First-principles data

orthorhombic AuS2Br (space group #20) by r²SCAN+rVV10 => calculated band-gap energy 1.06 eV
tetragonal Bi5InSr2 (space group #139), fixed Ca2InBi5 cell by r2SCAN => calculated band-gap energy 0.00 eV